Simulation summary

Compound  Space group  Case  Theory  Remark  Result
Co  P63/mmc  P trapped at a vacancy, ferromagnetic, P next to 12 Co, including the vacancy's formation, P taken from PH3 with release of H2  r²SCAN on rescaled RPBE geometries  not checked against measurements; this functional tends to overestimate metals' moments  solution energy without ZPE correction -0.49 eV; solution energy including RPBE zero-point energy -0.70 eV
InN(0001) surface with spectator H adatoms away from the reaction site  -  reaction NH3(g) + C2H5* → NH2* + C2H6(g) (exchange with a surface group; the molecule's H atom bonds to the surface group's C atom, and the rest of the molecule stays on the surface) at a surface In atom, H on three top atoms in four, a neighbouring In bears H, 1.30 nm² cell  r²SCAN+rVV10  not checked against measurements  ΔE_ads before reaction (negative if bound) -1.58 eV; reaction energy from separated reactants to separated products -0.78 eV; reaction energy from separated reactants to adsorbed products, before desorption -0.65 eV
hydroxylated monoclinic HfO2(-111), with 2.3 terminal OH and 2.3 bridging OH per nm²  -  surface Hf atom (bonded to 6 O, and to N of the adsorbate; 1.8 Å below the adsorbate-free surface's top heavy atom) beside the adsorbed product of the step O-Sn(NMe2)3* + H2O → O-Sn(NMe2)2(OH)* + HNMe2 (earlier: Sn(NMe2)4 binds at O-H and loses NMe2 as HNMe2), coverage 0.76 per nm²  PBEsol ΔSCF on r²SCAN+rVV10 geometries  its lab check passed, but had no case like this; its calibration, in a metal, may not carry over; the product may have lower forms; less sure for a transition metal in a compound  Hf 4f7/2 binding energy (referenced to the vacuum level of the adsorbate-free surface, calibrated to one measured line) 21.04 eV
the reaction H2* → 2 H* on Al-terminated Al3Ta(110) precovered with 6.5 I per nm²  -  1.4 nm² cell  optB88-vdW//rev-vdW-DF2  the same calculation in rev-vdW-DF2 missed its lab check on clean surfaces' barriers; the surface itself rearranges; the layer rearranges into a lower form than its reference; the layer has a lower arrangement that the search missed; the layer rearranges into a higher form than its reference, and a lower one may exist; the saddle is mainly another motion than the bond's breaking  reverse activation barrier from the separately adsorbed products 0.99 eV
amorphous In-Ga-Zn-O (In:Ga:Zn = 1:1:4)  -  In atom (bonded to 5 O; 2.85 Å from the defect) at interstitial H (charge -1; as a hydroxyl; nearest metals Zn at 2.3 Å, Zn at 2.7 Å, Zn at 2.7 Å, Ga at 2.8 Å and In at 2.8 Å)  LAK on r²SCAN geometries  such values missed their lab check, which had only other elements; a learned potential made the glass; metals trap two of the electrons, and in HSE06 such forms are almost never as stable as charge +1; includes a lasting rearrangement of the glass  ¹¹⁵In NMR quadrupolar coupling parameter C_Q -205 MHz
surface obtained by adding 1.6 HCl units per nm² to clean Ge(100) with p(2×2) dimer buckling  -  recoil ejection of Cl from the surface, kick along the outward normal to the Cl atom, which has 1 Cl-Ge bond to the surface and is outermost, 1.28 nm² cell at 0 K  HSE06 on r²SCAN geometries  the same calculation in r2SCAN missed its lab check on differences between elements' cohesive energies  neutral Cl removal energy at frozen geometry 3.65 eV
a-Ga-Zn-O (cation ratio Ga:Zn = 2:1)  -  O atom (bonded to 2 Ga and 1 Zn at 1.82 to 1.92 Å), defect-free, quenched sample 4  HSE06 on r²SCAN geometries  such values missed their lab check; a learned potential made the glass  electric quadrupole coupling constant C_Q of the O-17 nucleus 4.66 MHz
O_N in the vicinity of the SiO2/Si3N4 heterointerface  -  2.4 Å into the amorphous Si3N4 from interface 2, at a site bonded to 3 Si  HISS  one site in one model; shallow levels aren't counted  charge state stable throughout the band gap of amorphous Si3N4 1 e
molybdenite (MoS2)  P63/mmc, no. 194  C_S-Re_Mo associate, 2H polytype, at the measured lattice, charge -1, Cs symmetry  r2SCAN meta-GGA  -  C-Re bond distance at the defect site 1.975 Å; total spin magnetic moment 0 μ_B
rock-salt AlN co-doped with 16.7 at.% In and 16.7 at.% Gd (cation basis)  -  stress-free, one quasi-random Al32In8Gd8N48 cell  DFT-LDA  not checked against measurements  cell parameter a 4.341 Å
Ga_Zn-doped Zn2SnO4 (P4122) at 6.25% site fraction, 1.5×10²¹ Ga/cm³  -  periodic array of neutral dopants, site beside 6 O, at the undoped r2SCAN lattice, site symmetry 2, no spin-orbit coupling  LAK on r²SCAN geometries  not checked against measurements; another form is close in energy, and other methods may prefer it  dopant-induced energy shift of the lowest-lying state split from the valence-band edge -0.384 eV; weight of the lowest split VBM level in the spectral function 14 %; valence band edge shift due to doping (second split component from the bottom) -0.054 eV; spectral weight of the second-lowest sublevel of the split valence band edge 46 %; shift on doping of the third-lowest level of the split valence band edge 0.024 eV; SW of the third-lowest valence-band-edge sublevel 30 %
Al0.25Ga0.75N/Si3N4 heterostructure formed on the polar surfaces of Al0.25Ga0.75N  -  Si atom (bonded to 4 N at 1.71 to 1.78 Å; 3.4 Å from the defect's centre; 3.2 Å into the amorphous Si3N4 from the interface at the N face (000-1) of Al0.25Ga0.75N) at an N vacancy (charge +3; 4.0 Å into the amorphous Si3N4 from the interface at the N face (000-1) of Al0.25Ga0.75N) in a stack  HSE06 hybrid DFT  one small model of the interface  ground-state IAO charge of Si 1.44 e
vacancy-compensated Gd-doped ZrO2 (monoclinic, P21/c) with 12.5% Gd on cation sites and 3.12% vacancies on O sites  -  clamped to the polar phase's (001) plane at +2% biaxial strain, in its own lowest orientation, one quasi-random Zr28Gd4O62 cell  r²SCAN+rVV10  -  CN_eff(Gd) 6.6; average bond length l_av of Gd 2.311 Å; CN_eff(Zr) 6.5; average bond length l_av of Zr 2.137 Å; CN_eff(O) 3.3; average bond length l_av of O 2.151 Å
clean bixbyite-type In2O3(111)  -  etch step *InF2 + HF(g) → *InF2-F + H (on 1 O), where F is shared with In and In (HF splitting its H-F bond; once the site has reacted with 2 HF), 1.78 nm² cell  r²SCAN+rVV10  not checked against measurements; a lower path may exist  intrinsic activation barrier (referenced to the adsorbed reactants) 1.40 eV; energy of the transition state with respect to the infinitely separated reactants 0.16 eV; reverse barrier 0.44 eV
NH-terminated TiN(111) (1 ML of NH on the sites of the next N layer)  -  Br atom (no bond to the surface; accepting 3 H bonds from N) of reacted HBr (split into Br (with no bond to the surface) and H (on N)), coverage 1.08 per nm²  r²SCAN ΔSCF on r²SCAN+rVV10 geometries  not checked against measurements; an idealized termination; other products may be lower  ΔBE(Br 3d5/2) vs. Br bonded to H in HBr(g) (adsorbate-free surface work function Φ added) -7.39 eV; Br 3d5/2 BE shift, initial-state part (adsorbate-free surface WF added, reference: Br bonded to H in gas-phase HBr) -4.46 eV; Br 3d5/2 BE shift due to final-state effects, referenced to Br bound to H in HBr vapor (WF of the adsorbate-free surface added to the BE) -2.93 eV
Mo2N  I41/amd, no. 141  self-supporting film (orientation (101), thickness 1.12 nm), 18 atomic layers, both faces Mo-terminated and cut 0.94 Å above the next Mo/N layer, 300 K, current along [1-1-1]  PBEsol + non-self-consistent spin-orbit coupling on rescaled r²SCAN geometries  not checked against measurements  ballistic conductance per unit width 5.89 G₀/nm; ballistic conductance per unit area 0.408 ×10¹⁵ S/m²; per-area ballistic conductance ratio (G/A)/(G/A)_bulk 0.449; electrical conductivity normalized to the bulk value for the same constant relaxation time 0.210